DFT results

An H atom (neighbours In at 1.95 Å (which has 5 O), In at 2.14 Å (5 O), In at 2.43 Å (5 O); nearest O at 2.59 and 2.69 Å) at an O vacancy holding one H (charge +1; as H on metal; the missing O was bonded to 4 In; nearest metals In at 2.1 Å, In at 2.3 Å, In at 2.3 Å, In at 2.5 Å and Ga at 3.5 Å) in a-InGaZnO (In:Ga:Zn = 3:1:2) was studied in HSE06 on r²SCAN geometries (remark: such values missed their lab check, which had only other elements; a learned potential made the glass), where its ²H QCC (C_Q) equals 0.035 MHz and its η_Q equals 0.32.
The reaction [C4H12NSi]* + Ru(tmm)(CO)3 → [C4H12NSi]Ru(tmm)(CO)2* + CO (Ru(tmm)(CO)3 = tricarbonyl(trimethylenemethane)ruthenium) at a full inhibitor layer of bis(dimethylamino)dimethylsilane (bound by SiMe2(NMe2)2 + H* → SiC4H12N* + C2H7N; 2.0 per nm²), less one molecule per cell, on β-Si₃N₄(0001) surface with OH and NH densities of 6.0 and 6.0 nm⁻², respectively (1.50 nm² cell) was studied in ωB97M-V//r²SCAN+rVV10 (remark: not checked against measurements; an unconfirmed saddle; the slab has a lower form), where its ΔE‡ relative to the separated reactants equals 1.59 eV and its surface reaction barrier starting from the adsorbed state equals 2.36 eV.